Computed values

## barium gold silicide (BaAu$_3$Si) in I4mm
DFT-r2SCAN results
density of states within about 0.2 eV of the Fermi level: 0.418 states/eV per atom
Drude plasma energy (mean over directions): 3.966 eV
Drude plasma energy (in the basal plane): 3.874 eV
Drude plasma energy (along c): 4.142 eV
resistivity times mean free path, ρλ (mean over directions): 18.74 10⁻¹⁶ Ω m²
resistivity times mean free path, ρλ (in the basal plane): 19.58 10⁻¹⁶ Ω m²

## LaNi$_2$Ga intermetallic in R$\bar{3}$m, on the lattice of LaNi2Si
WC results
remark: doubtful: the average over energy may be far from the value at the Fermi level itself, and can even change the other way
density of states within about 0.2 eV of the Fermi level: 0.734 states/eV per atom

## Mn2FeSn in F-43m
DFT (LDA) results
remark: doubtful
density of states within about 0.2 eV of the Fermi level: 0.485 states/eV per atom
mean Fermi velocity: 1.773 10⁵ m/s
spin polarisation near the Fermi level: 69.51 %
largest spin moment on one atom: 2.468 μB

## IrCo$_7$ intermetallic in Fm$\bar{3}$m
rMS-RPBEl results
density of states within about 0.2 eV of the Fermi level: 0.756 states/eV per atom
spin polarisation near the Fermi level: -49.45 %
largest spin moment on one atom: 1.929 μB